Calculated properties

Compound, Case, Functional, Remark, Result
near-interface N_O plus F in an a-Al2O3/a-InGaZnO4 stack, at a depth of 0.2 Å in amorphous InGaZnO4 from interface 1, HISS, one site in one model; includes a wider rearrangement of the stack; its depth differs with its charge; not checked against measurements, "reaction energy of passivation with F2 as the atomic reservoir, EF at midgap of amorphous InGaZnO4 (negative if exothermic) -3.14 eV; energy change on passivation from HF, evolving 1/2 H2, with the Fermi level at midgap of amorphous InGaZnO4 (exothermic < 0) -0.10 eV"
complex of one nitrogen vacancy and 2 fluorine atoms near the interface of Al2O3 on Al0.25Ga0.75N(0001), "1.5 Å deep in Al0.25Ga0.75N, interface 1, Ga-face (0001) Al0.25Ga0.75N/Al2O3", r2SCAN, one site in one model; the defect moves or rebonds away from this site; includes a wider rearrangement of the stack; not checked against measurements, "passivation reaction energy relative to F2 molecules, with the Fermi level at Al0.25Ga0.75N midgap (negative if exothermic) -7.16 eV; passivation reaction energy (negative if exothermic) from 2 HF, releasing H2 (Fermi level at mid-gap of Al0.25Ga0.75N) -1.52 eV"
N vacancy decorated with 2 F atoms in the interfacial region of Si3N4 on the polar faces of Al0.25Ga0.75N, "1.2 Å inside a-Si3N4, from interface 1, the metal face (0001) of Al0.25Ga0.75N against Si3N4", HSE06, one site in one model; not checked against measurements, "passivation reaction energy relative to F2 molecules, with the Fermi level at Al0.25Ga0.75N midgap (negative if exothermic) -8.40 eV; passivation reaction energy (negative if exothermic) from 2 HF, releasing H2 (Fermi level at mid-gap of Al0.25Ga0.75N) -2.59 eV"
"near-interfacial V_O defect with one F atom added, a-Al2O3 on a-SiO2", at a depth of 2.6 Å in amorphous Al2O3 from interface 1, HSE06, one site in one model; a nearby site is lower; a lower state of another sort isn't counted; a lower structure may be missing; not checked against measurements, "reaction energy of passivation with F2 as the atomic reservoir, EF at midgap of amorphous Al2O3 (negative if exothermic) -5.72 eV; energy change on passivation from HF, evolving 1/2 H2, with the Fermi level at midgap of amorphous Al2O3 (exothermic < 0) -2.81 eV"
O vacancy with 2 added F atoms near the monoclinic HfO2(001)/amorphous SiO2 interface, at a depth of 2.0 Å in amorphous SiO2 from interface 1, HSE06, one site in one model; not checked against measurements, "passivation reaction energy (negative if exothermic) exchanging atoms with F2 molecules (Fermi level at mid-gap of monoclinic HfO2) -7.62 eV; passivation reaction energy (negative if exothermic) from 2 HF, releasing H2 (Fermi level at mid-gap of monoclinic HfO2) -1.81 eV"
"nitrogen dangling bond with three Ga neighbours plus an added F atom, near the interface of Si3N4 grown on the polar faces of GaN", "1.1 Å deep in GaN, interface 2, N-face (000-1) GaN/Si3N4", r2SCAN, "one site in one model; the site was built around H, so may be tight; a lower structure may be missing; the passivant doesn't stay bonded at the defect; the defect moves or rebonds away from this site; not checked against measurements", "passivation reaction energy relative to F2 molecules, with the Fermi level at GaN midgap (negative if exothermic) -1.53 eV; passivation energy using HF, liberating 1/2 H2, negative when exothermic, with EF at gap centre of GaN 1.29 eV"
an As vacancy with added F near the interface of Al2O3 on As-terminated In0.5Ga0.5As(001), "1.1 Å into the In0.5Ga0.5As from interface 1, the upper As-terminated (001) face of In0.5Ga0.5As against Al2O3", HSE06, one site in one model; not checked against measurements, "passivation reaction energy relative to F2 molecules, with the Fermi level at In0.5Ga0.5As midgap (negative if exothermic) -4.71 eV; passivation energy using HF, liberating 1/2 H2, negative when exothermic, with EF at gap centre of In0.5Ga0.5As -1.80 eV"
an O vacancy with added F near the interface of SiO2 on Si0.5Ge0.5(001) strained to Si, 0.3 Å into the Si0.5Ge0.5 from interface 1, HISS, one site in one model; not checked against measurements, "passivation reaction energy relative to F2 molecules, with the Fermi level at Si0.5Ge0.5 midgap (negative if exothermic) -3.91 eV; passivation energy using HF, liberating 1/2 H2, negative when exothermic, with EF at gap centre of Si0.5Ge0.5 -0.87 eV"
an O vacancy with added F near the interface of Si4O5N2 on Si(001), 0.6 Å into the Si from interface 2, HISS, one site in one model; a nearby site is lower; a lower state of another sort isn't counted; not checked against measurements, "ΔE_pass (molecular F2 reference, EF at Si midgap, negative if exothermic) -3.67 eV; defect passivation energy with HF as the reactant and 1/2 H2 as the byproduct (Fermi energy at the center of the silicon bandgap, negative if exothermic) -0.63 eV"